We ran LAK on HfRh [Pm-3m] (r2SCAN structure) (remark: the lattice has imaginary phonons at 295 K in one or more functionals) and found that its ballistic conductance per unit area across the (001) plane is 1.10 ×10¹⁵ S/m², its ballistic conductance per unit area across the (110) plane is 1.21 ×10¹⁵ S/m² and its ballistic conductance per unit area across the (111) plane is 1.26 ×10¹⁵ S/m².

When the reaction Si(CH3)(N(C(CH3)(NCH3))(CH3))* → SiN(C(CH3)(NCH3))(CH3)* + CH3* on Ru(0001) is calculated with harmonic transition-state theory on optB88-vdW//rev-vdW-DF2 (remark: the same calculation in rev-vdW-DF2 missed its lab check on barriers), the log10(k_1/s⁻¹), forward step, T = 200 °C is -0.6, the log10(k_1/s⁻¹), forward step, T = 300 °C is 1.8, the log10(k_1/s⁻¹), forward step, T = 400 °C is 3.4 and the log10 of the reverse rate constant in s⁻¹ at 300 °C, per site at unit coverages is 5.3.

When a fluorine dopant on an oxygen site in ferroelectric lithium tantalate (in the growth that favours it most, with chemical potentials relative to the elements of -4.59 eV for F and -4.2 eV for O) is calculated with r2SCAN with HSE06 band edges + a polaron self-interaction correction (remark: not checked against measurements), the energy of formation for net charge 0 with the electron chemical potential at the VBM is 1.10 eV.

When a C atom (in C4H8O; bonded to H, O and C, and to C of the surface) of reacted butanal (turned into C5H11O (with CH3 from the slab, on Si)) on amorphous SiO2 with 4.1 Si-CH3 per nm² (coverage 0.69 per nm²) is calculated with HSE06 ΔSCF on r2SCAN+rVV10 geometries (remark: its lab check passed, but had no case like this; one small patch, and a learned potential made the glass; other products may be lower), the carbon 1s ionisation energy referred to the adsorbate-free surface's vacuum level after calibration against a single measured line is 291.10 eV.

When tantalum in an interstitial position in GaAs (gallium arsenide) (in the growth that favours it most, with chemical potentials relative to the elements of -0.51 eV for Ta) is calculated with r2SCAN with HSE06 band edges (remark: a lower state may be missing; not checked against measurements), the energy of formation for net charge +2 with the electron chemical potential at the VBM is 3.04 eV, the energy of formation for net charge +1 with the electron chemical potential at the VBM is 3.85 eV, the energy of formation for net charge 0 with the electron chemical potential at the VBM is 5.05 eV, the energy of formation for net charge -1 with the electron chemical potential at the VBM is 6.73 eV and the defect formation energy with E_F halfway between the VBM and CBM is 4.39 eV.

We ran PBEsol on HSE06 geometries on an O vacancy with added 2 H (charge +4; 1.1 Å into the amorphous Al2O3 from the interface; nearest its centre are O at 1.2 Å, Al at 1.5 Å and H at 1.8 Å) in a stack of amorphous Al2O3 film on amorphous InGa3Zn2O8 (remark: atoms' shifts narrowly missed their lab check; one small model of the interface; includes a wider rearrangement of the stack; atoms move off their sites; the passivant doesn't stay bonded at the defect) and found that its defect-induced initial-state ΔE_B(O 1s) for one atom at a distance of 1.2 Å from the defect center is 1.05 eV, its defect-induced initial-state ΔE_B(Al 2p) for one atom at a distance of 1.5 Å from the defect center is 1.10 eV, its defect-induced initial-state ΔE_B(O 1s) for one atom at a distance of 2.0 Å from the defect center is 2.35 eV, its defect-induced initial-state ΔE_B(Ga 2p) for one atom at a distance of 2.2 Å from the defect center is 0.84 eV, its defect-induced initial-state ΔE_B(O 1s) for one atom at a distance of 2.3 Å from the defect center is 1.56 eV and its defect-induced initial-state ΔE_B(O 1s) for one atom at a distance of 2.5 Å from the defect center is 0.39 eV.

We ran HSE on a carbon dopant on an oxygen site in baddeleyite-type hafnium oxide (in its lowest form at each charge) (remark: not checked against measurements) and found that its relaxation volume at charge +3, Fermi level at the top of the valence band is -0.1 Å³ and its relaxation volume (charge state +3, electron reservoir at the CBM) is 0.1 Å³.

We ran r2SCAN+rVV10 on the etch step (*Ge)(*Si)SiF2 → the surface without it + SiF2(g) (SiF2 leaving; once the site has reacted with 1 F2) on Si0.5Ge0.5(100)-(2×1), with one F on each dimer atom (at a site where one Si atom starts bonded to F at 1.59, F at 1.59, Si at 2.34, Ge at 2.38 Å, 1.22 nm² cell) (remark: one random arrangement of the alloy) and found that its ZPE correction to ΔE_r to the separated products is -0.10 eV.

When the etch step (*Si)2(*SiCl)Si• + CF4(g) → (*Si)2(*SiCl)SiF + CF3(g) (the dangling bond taking F from CF4) on silicon (100) surface in the 2×1 reconstruction with one chlorine atom at each end of every dimer (1.18 nm² cell) is calculated with r2SCAN+rVV10 (remark: this method missed its lab check on barriers; semilocal DFT tends to lower or remove radicals' barriers), the reaction barrier measured from the adsorbed initial state is 1.13 eV, the energy of the transition state with respect to the infinitely separated reactants is 0.96 eV, the backward barrier from the surface-bound products is 1.39 eV and the overall E_a (max. rise from any state to a later one, incl. desorption) is 1.13 eV.

We ran LC-ωPBE-D3(BJ)/SMD//B3LYP-D4 on the wet-etch step in which water, with the help of H3PO4(aq), cleaves the B-O bond of B(OH)2-OSi(OH)3 (model cluster for borosilicate glass) (3 further explicit waters, etchant at 1 mol/L, associative path) (remark: this method missed its lab check; the change with temperature is unreliable) and found that its log10 of the per-bond transition state theory rate in s⁻¹ at 80 °C in 1 M etchant is 3.2 and its log10 of the per-bond transition state theory rate in s⁻¹ at 160 °C in 1 M etchant is 3.0.

When a free-standing (100) nanofilm (thickness 0.89 nm) of Cu (copper) [Fm-3m] (5 atomic layers) is calculated with r²SCAN (remark: not checked against measurements), the formation energy per atom relative to the parent bulk crystal at 0 K is 0.272 eV atom⁻¹ and the excess energy normalized by the nominal surface area at 0 K is 1.70 J m⁻².

When Li2AuGe [F-43m] (r2SCAN structure) is calculated with HSE, the ballistic conductance per unit area across the (001) plane is 0.683 ×10¹⁵ S/m², the ballistic conductance per unit area across the (110) plane is 0.679 ×10¹⁵ S/m² and the ballistic conductance per unit area across the (111) plane is 0.693 ×10¹⁵ S/m².

When hydrogen in an interstitial position in AlN (aluminum nitride) (charge +1, C3v symmetry, local vibrational mode: the only one, mainly a stretch of N-H) is calculated with r²SCAN, the fraction of the mode's kinetic energy localized on the defect's H atom is 0.94, the mode kinetic energy fraction on N at 1.01 Å from the defect's H is 0.06 and the angle of the mode eigenvector to the crystallographic c axis at the defect's hydrogen atom is 0 °.

We ran r2SCAN ΔSCF on HSE06 geometries on a Hf atom (bonded to 6 O at 1.96 to 2.47 Å; 3.4 Å from the defect's centre; 1.0 Å into the amorphous HfO2 from the interface) at an O vacancy with added NH (charge +2; 1.3 Å into the amorphous In2O3 from the interface) in a stack of amorphous HfO2 film on amorphous In2O3 (remark: atoms' shifts narrowly missed their lab check; one small model of the interface; includes a wider rearrangement of the stack; the frozen core made Hf's shifts 21% too large in test molecules) and found that its Hf 4f XPS peak shift toward higher binding energy from the average position inside the amorphous HfO2 before the defect is introduced is 0.09 eV.

When the reaction Al-O + H2O → Al-OH + H-O of one molecule with one Al-O bond in MgAl2O4 (amorphous) (at one 1.78 Å bond picked as typical, with the attacked Al bonded to 4 O, and the leaving O to 3 Al at angles of 112° and 117° to the bond) is calculated with r2SCAN+rVV10 (remark: a learned potential made the glass; other bonds change too; the attacked bond doesn't fully break), the ΔE_ZPE for the reaction (starting from the free gas and the empty glass) is 0.14 eV.

We ran r2SCAN+rVV10//rev-vdW-DF2 on the reaction NH3* → NH2* + H* on Mo(110) precovered with 10.7 O per nm² (1.12 nm² cell) (remark: not checked against measurements; the layer rearranges into a lower form than its reference; the layer has a lower arrangement that the search missed) and found that its reaction energy with each species adsorbed separately is -0.40 eV.